Relaxed structures from a DFT study of Mn on Ge's site at the 90° Shockley partial in Ge (Fd-3m)

They can include metastable forms and reference structures, such as a clean host or a free molecule. Learned potentials proposed many of the starting structures, and made any amorphous part.

The defect in the dipole's cell (Ge575Mn, net moment 3.5 μB), relaxed in r2SCAN:
576
Lattice="19.6666 -19.7399 -0.006 21.9507 19.7399 -0.0039 0 0 16.0607" pbc="T T T"
Ge 17.183 -13.554 0.049
Ge 24.103 -13.556 0.041
Ge 19.495 -12.733 0.039
Ge 26.371 -12.687 0.029
Ge 12.452 -10.285 0.029
Ge 19.462 -10.27 -0.007
Ge 14.79 -9.45 -0.004
Ge 32.121 3.515 -0.002
Ge 32.075 6.043 0.006
Ge 34.406 6.949 0.039
Ge 29.754 10.298 0.028
Ge 15.837 12.7 0.033
Ge 22.714 12.746 0.041
Ge 18.108 13.563 0.047
Ge 25.027 13.567 0.049
Ge 21.939 -16.853 0.108
Ge 17.316 -16.015 0.112
Ge 7.798 -6.939 0.058
Ge 10.13 -6.039 0.051
Ge 10.118 -3.517 0.074
Ge 33.167 -3.03 0.117
Ge 5.277 -2.867 0.118
Ge 36.972 2.881 0.127
Ge 9.038 3.03 0.117
Ge 4.543 3.73 0.106
Ge 18.007 16.015 0.109
Ge 24.921 16.03 0.099
Ge 20.276 16.863 0.11
Ge 39.633 -0.414 0.205
Ge 2.586 0.424 0.209
Ge 4.94 -0.407 0.273
Ge 37.283 0.416 0.269
Ge 32.728 -0.656 0.555
Ge 9.484 0.652 0.55
Ge 30.343 -0.65 1.476
Ge 11.859 0.668 1.491
Ge 16.442 -0.414 1.761
Ge 23.401 -0.401 1.818
Ge 18.802 0.413 1.822
Ge 25.763 0.427 1.752
Ge 29.775 -10.222 1.934
Ge 32.086 -7.086 1.928
Ge 25.229 -6.983 1.937
Ge 20.661 -6.16 1.939
Ge 27.529 -6.179 1.912
Ge 20.774 -3.697 1.896
Ge 27.587 -3.739 1.87
Ge 13.726 -3.63 1.898
Ge 29.9 -3.031 1.853
Ge 16.128 -2.864 1.89
Ge 23.107 -2.854 1.883
Ge 19.094 2.867 1.887
Ge 26.082 2.877 1.876
Ge 12.304 3.049 1.862
Ge 28.492 3.638 1.865
Ge 21.426 3.708 1.896
Ge 14.616 3.756 1.874
Ge 28.549 6.123 1.943
Ge 14.678 6.195 1.918
Ge 21.547 6.172 1.939
Ge 16.979 6.998 1.939
Ge 23.878 6.996 1.944
Ge 10.121 7.103 1.936
Ge 12.433 10.239 1.939
Ge 22.955 -12.729 2.042
Ge 15.967 -10.271 2.01
Ge 22.916 -10.271 1.993
Ge 18.296 -9.453 1.995
Ge 11.288 -9.425 2.039
Ge 25.207 -9.43 1.98
Ge 18.332 -6.987 1.951
Ge 11.301 -6.915 2.045
Ge 34.361 -6.249 2.043
Ge 13.659 -6.116 1.958
Ge 7.849 6.259 2.048
Ge 30.912 6.91 2.017
Ge 17.001 9.445 1.984
Ge 30.92 9.425 2.032
Ge 23.912 9.463 1.994
Ge 19.294 10.283 1.996
Ge 26.242 10.278 2.004
Ge 19.255 12.74 2.048
Ge 26.215 12.753 2.05
Ge 18.494 -16.845 2.125
Ge 20.783 -16.015 2.111
Ge 13.665 -13.587 2.062
Ge 20.661 -13.557 2.054
Ge 15.991 -12.746 2.051
Ge 6.588 -6.141 2.07
Ge 34.298 -3.818 2.113
Ge 6.506 -3.667 2.113
Ge 36.52 -2.886 2.116
Ge 8.825 -2.766 2.121
Ge 33.38 2.779 2.101
Ge 5.69 2.898 2.123
Ge 35.705 3.676 2.103
Ge 7.912 3.828 2.114
Ge 21.549 13.57 2.055
Ge 21.439 16.029 2.109
Ge 23.732 16.858 2.116
Ge 1.474 -0.417 2.212
Ge 40.745 0.428 2.206
Ge 36.162 -0.432 2.299
Ge 6.05 0.446 2.304
Ge 8.429 -0.324 2.489
Ge 33.781 0.34 2.486
Ge 12.923 -0.313 3.573
Ge 29.285 0.326 3.566
Ge 26.883 -0.41 3.737
Ge 15.32 0.425 3.743
Ge 19.925 -0.417 3.835
Ge 22.278 0.428 3.832
Ge 28.63 -9.439 3.944
Ge 28.631 -7.02 3.924
Ge 30.947 -6.316 3.924
Ge 24.114 -6.143 3.939
Ge 30.948 -3.914 3.889
Ge 17.279 -3.697 3.904
Ge 24.22 -3.682 3.895
Ge 19.639 -2.873 3.899
Ge 26.538 -2.856 3.87
Ge 12.555 -2.762 3.897
Ge 29.647 2.778 3.881
Ge 15.663 2.871 3.873
Ge 22.567 2.884 3.895
Ge 17.979 3.697 3.894
Ge 24.93 3.706 3.892
Ge 11.257 3.933 3.896
Ge 18.093 6.157 3.941
Ge 25.034 6.174 3.947
Ge 11.261 6.335 3.932
Ge 13.577 7.037 3.929
Ge 13.579 9.456 3.949
Ge 26.373 -12.686 4.044
Ge 12.451 -10.284 4.049
Ge 19.46 -10.272 4.009
Ge 26.339 -10.251 3.992
Ge 14.79 -9.45 4.014
Ge 21.771 -9.444 3.995
Ge 14.821 -6.965 3.971
Ge 21.804 -6.982 3.952
Ge 17.174 -6.165 3.953
Ge 20.404 6.994 3.95
Ge 27.389 6.971 3.959
Ge 20.437 9.456 3.997
Ge 27.417 9.456 4.008
Ge 15.871 10.265 3.997
Ge 22.748 10.283 4.006
Ge 29.757 10.287 4.041
Ge 21.944 -16.852 4.124
Ge 17.288 -16.019 4.116
Ge 17.18 -13.556 4.066
Ge 24.105 -13.555 4.056
Ge 19.494 -12.735 4.055
Ge 7.799 -6.946 4.069
Ge 10.13 -6.042 4.065
Ge 10.118 -3.519 4.088
Ge 33.168 -3.013 4.13
Ge 5.276 -2.863 4.132
Ge 36.927 2.88 4.133
Ge 9.039 3.031 4.133
Ge 32.088 3.529 4.085
Ge 4.547 3.731 4.122
Ge 32.073 6.052 4.054
Ge 34.408 6.95 4.065
Ge 15.837 12.7 4.052
Ge 22.714 12.747 4.055
Ge 18.105 13.569 4.06
Ge 25.026 13.567 4.064
Ge 18 16.025 4.121
Ge 24.921 16.03 4.113
Ge 20.272 16.866 4.125
Ge 39.624 -0.41 4.218
Ge 2.588 0.425 4.224
Ge 4.94 -0.405 4.288
Ge 37.267 0.419 4.288
Ge 32.725 -0.632 4.569
Ge 9.485 0.653 4.566
Ge 30.344 -0.649 5.506
Ge 11.86 0.668 5.506
Ge 16.441 -0.414 5.774
Ge 23.4 -0.401 5.833
Ge 18.8 0.413 5.834
Ge 25.761 0.426 5.771
Ge 29.776 -10.222 5.949
Ge 32.087 -7.086 5.944
Ge 27.53 -6.179 5.928
Ge 20.774 -3.697 5.911
Ge 27.588 -3.739 5.888
Ge 13.726 -3.63 5.913
Ge 29.901 -3.031 5.873
Ge 16.127 -2.864 5.904
Ge 23.106 -2.855 5.899
Ge 19.092 2.867 5.895
Ge 26.074 2.877 5.899
Ge 12.306 3.049 5.878
Ge 28.482 3.64 5.906
Ge 21.421 3.708 5.901
Ge 14.617 3.756 5.89
Ge 14.679 6.195 5.933
Ge 15.967 -10.27 6.028
Ge 22.916 -10.271 6.008
Ge 18.296 -9.453 6.011
Ge 25.207 -9.43 5.994
Ge 18.331 -6.986 5.966
Ge 25.229 -6.983 5.952
Ge 20.661 -6.16 5.954
Ge 13.659 -6.115 5.973
Ge 28.546 6.125 5.967
Ge 21.545 6.171 5.952
Ge 16.98 6.997 5.954
Ge 23.876 6.997 5.96
Ge 10.121 7.103 5.951
Ge 17.002 9.443 6
Ge 23.911 9.464 6.008
Ge 12.434 10.239 5.955
Ge 19.294 10.285 6.01
Ge 26.24 10.28 6.021
Ge 18.483 -16.845 6.13
Ge 20.776 -16.016 6.12
Ge 13.664 -13.582 6.09
Ge 20.661 -13.558 6.069
Ge 15.991 -12.745 6.069
Ge 22.955 -12.729 6.057
Ge 11.287 -9.424 6.06
Ge 11.301 -6.914 6.06
Ge 34.359 -6.241 6.058
Ge 6.587 -6.138 6.079
Ge 34.293 -3.808 6.129
Ge 6.506 -3.665 6.123
Ge 36.518 -2.882 6.135
Ge 8.826 -2.766 6.135
Ge 5.692 2.898 6.14
Ge 35.7 3.681 6.134
Ge 7.913 3.828 6.13
Ge 7.85 6.259 6.064
Ge 30.906 6.92 6.056
Ge 30.917 9.432 6.054
Ge 19.255 12.743 6.06
Ge 26.215 12.755 6.064
Ge 21.549 13.571 6.07
Ge 21.437 16.03 6.123
Ge 23.73 16.858 6.129
Ge 1.472 -0.416 6.224
Ge 40.741 0.43 6.218
Ge 33.375 2.785 6.161
Ge 36.156 -0.429 6.323
Ge 6.051 0.446 6.319
Ge 8.43 -0.324 6.503
Ge 33.772 0.34 6.516
Ge 12.926 -0.311 7.588
Ge 29.28 0.331 7.592
Ge 19.921 -0.418 7.848
Ge 26.88 -0.41 7.757
Ge 15.323 0.426 7.758
Ge 22.271 0.427 7.845
Ge 28.631 -7.021 7.94
Ge 30.947 -6.318 7.94
Ge 30.948 -3.916 7.908
Ge 17.278 -3.697 7.918
Ge 24.219 -3.683 7.911
Ge 19.636 -2.873 7.913
Ge 26.537 -2.857 7.887
Ge 12.557 -2.76 7.912
Ge 29.635 2.784 7.923
Ge 15.668 2.872 7.888
Ge 22.548 2.884 7.903
Ge 17.986 3.696 7.91
Ge 24.899 3.708 7.9
Ge 11.258 3.933 7.911
Ge 11.262 6.335 7.947
Ge 13.578 7.037 7.945
Ge 19.461 -10.27 8.024
Ge 26.339 -10.252 8.007
Ge 14.79 -9.448 8.031
Ge 21.772 -9.444 8.01
Ge 28.63 -9.44 7.958
Ge 14.821 -6.964 7.986
Ge 21.804 -6.982 7.967
Ge 17.174 -6.164 7.968
Ge 24.114 -6.143 7.954
Ge 18.094 6.156 7.956
Ge 25.031 6.175 7.962
Ge 20.404 6.993 7.965
Ge 27.388 6.971 7.985
Ge 13.579 9.457 7.965
Ge 20.438 9.455 8.011
Ge 27.416 9.458 8.023
Ge 15.87 10.266 8.011
Ge 22.749 10.282 8.022
Ge 21.939 -16.853 8.136
Ge 17.301 -16.015 8.13
Ge 17.183 -13.553 8.084
Ge 24.104 -13.555 8.071
Ge 19.496 -12.734 8.07
Ge 26.372 -12.686 8.059
Ge 12.451 -10.283 8.069
Ge 7.796 -6.934 8.079
Ge 10.131 -6.038 8.08
Ge 10.119 -3.517 8.102
Ge 5.277 -2.867 8.147
Ge 36.947 2.881 8.149
Ge 9.04 3.03 8.149
Ge 4.543 3.73 8.134
Ge 32.064 6.062 8.093
Ge 34.404 6.951 8.092
Ge 29.75 10.308 8.054
Ge 15.836 12.702 8.065
Ge 22.715 12.746 8.07
Ge 18.106 13.568 8.075
Ge 25.027 13.568 8.079
Ge 18.002 16.023 8.135
Ge 24.921 16.03 8.127
Ge 20.274 16.866 8.14
Ge 33.166 -3.008 8.151
Ge 39.628 -0.411 8.232
Ge 2.586 0.424 8.238
Ge 32.085 3.538 8.154
Ge 4.939 -0.407 8.302
Ge 37.273 0.419 8.305
Ge 32.715 -0.629 8.601
Ge 9.485 0.652 8.581
Ge 30.326 -0.647 9.538
Ge 11.861 0.667 9.522
Ge 16.444 -0.413 9.791
Ge 23.391 -0.403 9.846
Ge 25.747 0.422 9.788
Ge 27.527 -6.182 9.942
Ge 20.771 -3.697 9.925
Ge 27.584 -3.743 9.904
Ge 13.728 -3.627 9.928
Ge 29.896 -3.033 9.887
Ge 16.129 -2.862 9.92
Ge 23.101 -2.856 9.913
Ge 18.803 0.414 9.851
Ge 19.096 2.867 9.915
Ge 26.038 2.877 9.894
Ge 12.307 3.048 9.893
Ge 28.42 3.625 9.928
Ge 21.427 3.708 9.922
Ge 14.619 3.755 9.905
Ge 14.68 6.195 9.948
Ge 15.97 -10.267 10.044
Ge 22.915 -10.273 10.024
Ge 29.775 -10.222 9.964
Ge 18.298 -9.451 10.026
Ge 25.206 -9.431 10.009
Ge 32.087 -7.086 9.961
Ge 18.332 -6.985 9.981
Ge 25.227 -6.986 9.968
Ge 20.66 -6.16 9.969
Ge 13.661 -6.111 9.989
Ge 28.555 6.117 9.983
Ge 21.546 6.172 9.968
Ge 16.98 6.997 9.969
Ge 23.876 6.996 9.976
Ge 10.121 7.103 9.966
Ge 17.002 9.444 10.014
Ge 23.912 9.463 10.024
Ge 12.433 10.239 9.97
Ge 19.295 10.283 10.024
Ge 26.241 10.281 10.037
Ge 18.487 -16.846 10.147
Ge 20.777 -16.017 10.135
Ge 13.667 -13.577 10.116
Ge 20.661 -13.559 10.085
Ge 15.991 -12.741 10.085
Ge 22.955 -12.73 10.072
Ge 11.285 -9.418 10.077
Ge 11.303 -6.911 10.075
Ge 34.359 -6.243 10.072
Ge 6.588 -6.142 10.098
Ge 34.296 -3.811 10.144
Ge 6.506 -3.668 10.141
Ge 35.723 3.683 10.145
Ge 7.911 3.827 10.144
Ge 7.849 6.259 10.079
Ge 30.909 6.957 10.093
Ge 30.909 9.45 10.056
Ge 19.256 12.74 10.074
Ge 26.215 12.755 10.08
Ge 21.55 13.57 10.084
Ge 21.439 16.029 10.137
Ge 23.732 16.858 10.144
Ge 36.523 -2.89 10.151
Ge 8.826 -2.767 10.151
Ge 1.472 -0.417 10.239
Ge 40.742 0.428 10.234
Ge 33.422 2.792 10.216
Ge 5.689 2.897 10.153
Ge 36.168 -0.439 10.337
Ge 6.05 0.445 10.334
Ge 8.429 -0.325 10.518
Ge 33.799 0.349 10.524
Ge 12.926 -0.312 11.604
Ge 29.213 0.329 11.601
Ge 26.852 -0.444 11.769
Ge 15.324 0.425 11.774
Ge 30.95 -3.913 11.921
Ge 17.283 -3.691 11.934
Ge 24.204 -3.697 11.926
Ge 19.64 -2.869 11.93
Ge 26.514 -2.877 11.901
Ge 12.557 -2.761 11.928
Ge 19.925 -0.415 11.866
Ge 22.276 0.429 11.863
Ge 29.637 2.748 11.861
Ge 15.668 2.872 11.904
Ge 22.56 2.885 11.928
Ge 17.985 3.696 11.926
Ge 24.916 3.706 11.926
Ge 11.257 3.933 11.926
Ge 19.459 -10.273 12.039
Ge 26.338 -10.252 12.022
Ge 14.798 -9.432 12.044
Ge 21.769 -9.448 12.026
Ge 28.629 -9.44 11.974
Ge 14.829 -6.952 12.001
Ge 21.798 -6.988 11.982
Ge 28.631 -7.021 11.955
Ge 30.946 -6.315 11.956
Ge 17.179 -6.156 11.984
Ge 24.106 -6.152 11.969
Ge 18.094 6.156 11.972
Ge 25.034 6.174 11.978
Ge 11.262 6.334 11.962
Ge 13.578 7.036 11.96
Ge 20.405 6.993 11.981
Ge 27.389 6.971 11.991
Ge 13.579 9.455 11.98
Ge 20.438 9.455 12.027
Ge 27.418 9.457 12.038
Ge 15.871 10.265 12.026
Ge 22.75 10.282 12.037
Ge 17.301 -16.02 12.147
Ge 17.183 -13.557 12.097
Ge 24.104 -13.556 12.087
Ge 19.494 -12.736 12.085
Ge 26.371 -12.686 12.074
Ge 12.468 -10.268 12.08
Ge 7.798 -6.941 12.101
Ge 10.131 -6.04 12.096
Ge 10.119 -3.518 12.119
Ge 32.088 6.008 12.053
Ge 34.377 6.98 12.095
Ge 29.755 10.298 12.074
Ge 15.837 12.7 12.079
Ge 22.715 12.746 12.086
Ge 18.108 13.562 12.089
Ge 25.027 13.567 12.094
Ge 18.008 16.014 12.148
Ge 24.921 16.03 12.144
Ge 21.939 -16.853 12.152
Ge 33.167 -3.004 12.162
Ge 5.277 -2.867 12.163
Ge 39.629 -0.413 12.248
Ge 36.949 2.884 12.175
Ge 9.039 3.03 12.163
Mn 32.029 3.484 12.181
Ge 4.543 3.73 12.15
Ge 20.277 16.864 12.155
Ge 4.939 -0.407 12.318
Ge 2.586 0.424 12.254
Ge 37.278 0.419 12.32
Ge 32.738 -0.622 12.609
Ge 9.485 0.652 12.596
Ge 30.34 -0.635 13.513
Ge 11.86 0.667 13.537
Ge 16.444 -0.413 13.807
Ge 25.75 0.424 13.799
Ge 20.771 -3.697 13.943
Ge 27.588 -3.739 13.915
Ge 13.728 -3.628 13.944
Ge 29.899 -3.019 13.898
Ge 16.129 -2.862 13.936
Ge 23.102 -2.856 13.93
Ge 23.395 -0.403 13.867
Ge 18.803 0.414 13.868
Ge 19.096 2.868 13.932
Ge 26.062 2.876 13.933
Ge 12.306 3.049 13.908
Ge 28.462 3.621 13.878
Ge 21.427 3.708 13.94
Ge 14.618 3.755 13.92
Ge 22.915 -10.272 14.039
Ge 29.775 -10.223 13.979
Ge 18.297 -9.453 14.041
Ge 25.207 -9.43 14.025
Ge 32.087 -7.087 13.974
Ge 18.332 -6.986 13.997
Ge 25.228 -6.984 13.982
Ge 20.66 -6.161 13.985
Ge 27.528 -6.179 13.958
Ge 13.661 -6.112 14.004
Ge 28.562 6.111 13.982
Ge 14.679 6.195 13.963
Ge 21.546 6.172 13.985
Ge 30.923 6.933 14.034
Ge 16.98 6.997 13.985
Ge 23.877 6.996 13.99
Ge 10.12 7.103 13.981
Ge 17.002 9.444 14.029
Ge 23.912 9.463 14.04
Ge 12.433 10.238 13.985
Ge 19.295 10.283 14.041
Ge 13.661 -13.59 14.098
Ge 20.661 -13.559 14.099
Ge 15.986 -12.746 14.095
Ge 22.955 -12.729 14.088
Ge 15.969 -10.27 14.054
Ge 11.286 -9.419 14.085
Ge 11.302 -6.911 14.092
Ge 34.36 -6.244 14.086
Ge 6.588 -6.142 14.115
Ge 33.47 2.714 14.097
Ge 7.849 6.258 14.094
Ge 30.915 9.437 14.086
Ge 26.242 10.28 14.051
Ge 19.256 12.74 14.092
Ge 26.215 12.754 14.096
Ge 21.55 13.569 14.1
Ge 18.488 -16.845 14.165
Ge 20.778 -16.017 14.152
Ge 34.299 -3.812 14.153
Ge 6.506 -3.668 14.157
Ge 36.532 -2.903 14.164
Ge 8.826 -2.767 14.166
Ge 40.744 0.428 14.249
Ge 5.688 2.897 14.169
Ge 35.734 3.67 14.187
Ge 7.91 3.827 14.159
Ge 21.44 16.028 14.153
Ge 23.732 16.858 14.161
Ge 36.179 -0.46 14.35
Ge 1.473 -0.417 14.256
Ge 6.049 0.445 14.349
Ge 8.429 -0.325 14.533
Ge 33.823 0.319 14.564
Ge 12.925 -0.311 15.62
Ge 29.284 0.335 15.602
Ge 26.884 -0.409 15.778
Ge 15.323 0.426 15.79
Ge 30.944 -3.918 15.929
Ge 24.22 -3.682 15.94
Ge 19.637 -2.873 15.946
Ge 26.537 -2.855 15.914
Ge 12.556 -2.761 15.943
Ge 19.922 -0.418 15.882
Ge 22.274 0.427 15.88
Ge 29.657 2.789 15.891
Ge 15.667 2.872 15.92
Ge 22.557 2.883 15.947
Ge 17.985 3.696 15.942
Ge 24.914 3.706 15.942
Ge 11.256 3.933 15.941
Ge 26.338 -10.252 16.038
Ge 21.772 -9.443 16.041
Ge 28.628 -9.441 15.989
Ge 14.822 -6.965 16.016
Ge 21.804 -6.981 15.998
Ge 28.629 -7.023 15.97
Ge 30.944 -6.319 15.968
Ge 17.174 -6.165 15.999
Ge 24.114 -6.142 15.985
Ge 17.278 -3.697 15.95
Ge 18.093 6.157 15.988
Ge 25.036 6.173 15.992
Ge 11.261 6.335 15.977
Ge 13.577 7.037 15.975
Ge 20.404 6.994 15.997
Ge 27.395 6.966 15.993
Ge 13.579 9.456 15.995
Ge 20.438 9.456 16.044
Ge 15.87 10.265 16.041
Ge 27.419 9.454 16.052
Ge 22.749 10.282 16.053
